First-principles data

formula	case	functional	remark	result
the reaction SiCl3OH* → SiCl3* + OH* on Si-terminated hexagonal MoSi2(10-11)	-	RPBE//rev-vdW-DF2	-	TS energy vs. gas-phase reactant 1.07 eV
amorphous oxide with a metal composition of In:Ga:Zn = 10:1:1	In atom (with a share of the trapped electrons; neighbours O at 2.11, 2.15, 2.16 and 2.16 Å; nearest metal In at 3.05 Å; 1.97 Å from the defect) at an O vacancy (charge 0; the missing O was bonded to 4 In; nearest metals In at 2.0 Å, In at 2.0 Å, In at 2.5 Å, In at 3.0 Å and Zn at 3.4 Å)	HSE06 ΔSCF on r2SCAN geometries	not checked against measurements; a learned potential made the glass; it may ionize in a larger cell	In 3d core-level shift (CLS) from the mean In binding energy in the pristine film -0.63 eV